Simulation summary

Formula, Space group, Functional, Polycrystalline longitudinal sound velocity [km s⁻¹], Polycrystalline transverse sound velocity [km s⁻¹], ΘD (elastic) [K]
Bi2Ta2O7 (bismuth tantalum oxide), Fd-3m, PET-OMat-S (machine-learned potential), 4.663, 1.905, 265.1